Formula	Method	Remark	200 °C forward rate constant per site at unit coverages, log10(k/s⁻¹)	300 °C forward rate constant per site at unit coverages, log10(k/s⁻¹)	400 °C forward rate constant per site at unit coverages, log10(k/s⁻¹)	log₁₀(k_−1/s⁻¹), reverse step, per site with θ = 1 for each reacting adsorbate, T = 300 °C
surface reaction CH$_{3}$C(CH$_{2}$)(CH$_{3}$)NH$_{2}$(ads) + O(ads) → CH$_{3}$C(CH)(CH$_{3}$)NH$_{2}$(ads) + OH(ads) on Mo(110)	harmonic transition-state theory on r²SCAN+rVV10//rev-vdW-DF2	the same calculation in rev-vdW-DF2 missed its lab check on barriers	-0.5	1.9	3.6	5.6